Computed values

* CuDySb2 in P4/nmm: r2SCAN average interband dielectric loss factor ε″ over the 800–2500 nm band 17
* RhCoBa2O6 in I4/mmm: r2SCAN+U bulk modulus B_0 147 GPa
* Pb2Ba3Cl10 in R-3m: HSE06 calculated E_g 5.0 eV
* MnMg2Lu3S8 in R-3m: r2SCAN N(E_F) 0.20 per eV per atom